Calculated properties

According to HSE06, SrSiV2O8 (space group P-3) (remark: doubtful: it includes the strain energy of another functional's geometry) has a formation energy of -2.73 eV per atom. According to AM05, Pd incorporated on the Mo sublattice (Pd_Mo) in WC-type MoC (substitution level 1/18) (remark: doubtful: it includes the strain energy of another functional's geometry) has a substitution energy of 3.32 eV. At the rev-vdW-DF2 level, Heusler FeCo2Ge (space group Fm-3m, no. 225) shows a density of states within about 0.4 eV of the Fermi level of 1.188 states/eV per atom and a largest spin moment on one atom of 2.775 μB. According to PBEsol, Au2Ag7Ga2 (space group C2/m) has a shortest distance between two atoms of 2.604 Å.